| formula | case | method | remark | principal ¹¹B hyperfine value (smallest in size) [MHz] | principal ¹¹B hyperfine value (middle in size) [MHz] | principal ¹¹B hyperfine value (largest in size) [MHz] | core-polarization part of the isotropic ¹¹B hyperfine coupling [MHz] |
|---|---|---|---|---|---|---|---|
| h-BN | N(B) center, at the measured lattice, charge -1, spin 1/2, about Cs symmetry, nucleus: B with 3 N at 1.44 to 1.46 Å, 4.45 Å from the atom with the most spin, mean of 2 alike | HSE06 hybrid DFT | a lower, rearranged state exists; in a test radical the isotropic part was over 25% off the all-electron value | 1.25 | 1.28 | 2.41 | -0.13 |